Computed values

1. clean Ru(0001), reaction SiMe2(C2H4CF3)(NMe2) → SiMe2(C2H4CF3)* + NMe2* (SiMe2(C2H4CF3)(NMe2) = (dimethylamino)dimethyl(3,3,3-trifluoropropyl)silane), in-plane cell area 1.01 nm²: r2SCAN+rVV10 (remark: crowded by its periodic images) q$_{Bader}$ of the reacting Ru atom at the transition state 0.17 e, q$_{Bader}$ of the reacting Si atom at the transition state 2.55 e, q$_{Bader}$ of the reacting N atom at the transition state -1.29 e